Calculated properties

compound & symmetry & method & result \\
\hline
NbMgB$_{4}$ & #47 & r²SCAN & λ$_{ep}$⟨(ħω)²⟩ in r²SCAN, including any correction for spin–orbit coupling 849 meV²; ω$_{ln}$ 40.0 meV \\
Ga$_{2}$Rh$_{3}$Sc & #65 & r²SCAN & λ$_{ep}$⟨(ħω)²⟩ in r²SCAN, including any correction for spin–orbit coupling 74 meV²; Allen-Dynes logarithmic average frequency ω$_{ln}$ (r2SCAN, any SOC correction included) 9.9 meV \\
Y$_{3}$C$_{2}$ & #164 & r²SCAN & λ$_{ep}$⟨(ħω)²⟩ in r²SCAN, including any correction for spin–orbit coupling 190 meV²; Allen-Dynes logarithmic average frequency ω$_{ln}$ (r2SCAN, any SOC correction included) 23.7 meV \\
Ge2Te3 & P-31m & Eliashberg theory (on r2SCAN's linear response, with PBEsol's spin-orbit correction) & λ$_{ep}$⟨(ħω)²⟩ in r²SCAN, including any correction for spin–orbit coupling 80 meV²; Allen-Dynes logarithmic average frequency ω$_{ln}$ (r2SCAN, any SOC correction included) 8.5 meV \\